DFT results

Within PBE0-D3(BJ)//ωB97X-D3(BJ), the gas-phase ion-pair formation e⁻ + CuI → Cu⁺ + I⁻ + e⁻ (remark: not checked against measurements) is found to have a thermochemical reaction threshold ΔE(0 K) of 7.78 eV.